* SrCdS2O8 (space group Amm2): PBEsol+D3(BJ) formation energy -1.88 eV per atom
* cubic Y2Mg3As4 (space group P-43m, cubic): mBJ hole eff. mass (directional harmonic avg.) 0.607 m0
* tetragonal Zn2PdTi (space group P4/mmm, tetragonal): SevenNet-0 (machine-learned potential) (remark: doubtful: it relaxed to a cell whose proportions differ from the given one's by over 8%) isotropic shear modulus μ (Hill approximation) 28.42 GPa, E_VRH 79.76 GPa, elastic stiffness constant C11 157.7 GPa, elastic stiffness constant C12 116.8 GPa, elastic stiffness constant C13 132.0 GPa, elastic stiffness constant C33 168.0 GPa
* Fe2BSb (space group P21): RPBE magnetic moment 0.92 Bohr magnetons per atom